Simulation summary

With vdW-DF2, we obtain for the (101) surface of TaPd5Al4 (P4/mmm) (11.6 Å film) an E_vac − EF of 4.66 eV.